crystal, case, theory, remark, result
α-quartz silicon dioxide, "Mg_Si-Ga_Si pair, charge -1, atom: O with 1 O at 1.52 Å, 1 Ga at 1.97 Å and 1 Mg at 1.98 Å, 2.0 Å from the defect", r²SCAN, -, Bader charge of O (ground state) -0.69 e; change in the Bader charge of O (from the perfect crystal) 0.94 e
amorphous HfO2 with 6.7 OH per nm², "surface O atom (bonded to 3 Hf; 3.7 Å below the adsorbate-free surface's top heavy atom) beside intact adsorbed HCHO, coverage 0.84 per nm²", r2SCAN on r2SCAN+rVV10 geometries, "one small patch, and a learned potential made the glass; at best metastable, as a reacted form is lower; a bond of the surface opens", "Bader charge of O (ground state) -1.30 e; Bader charge of O (with the core hole, counting its charge) -0.79 e"
bare hexagonal La2O3(0001), "surface O atom (bonded to Mo of the adsorbate; 3.6 Å above the adsorbate-free surface's top heavy atom) beside reacted MoF6 (split into F5MoO (with O from the slab, on La) and F (on La)), coverage 0.83 per nm²", r2SCAN on r2SCAN+rVV10 geometries, other products may be lower, Bader charge of O (ground state) -0.69 e